- wolframite-type ScNbO4 (P2/c), N on O's site, site 4g at 0.28 0.39 0.06, in the growth that favours it most: r2SCAN with HSE06 band edges (remark: further charges may be stable) formation energy at the VBM for charge state +3 -2.76 eV, formation energy at the VBM for charge state +2 -0.75 eV, formation energy at the VBM for charge state +1 0.93 eV, formation energy at the VBM for charge state 0 2.74 eV, formation energy at the VBM for charge state -1 4.81 eV
- strontium yttrium tantalate (001) surface (I4/m), O termination above 2 Sr, from the bulk band edges: HSE06 CBM depth below vacuum -0.2 eV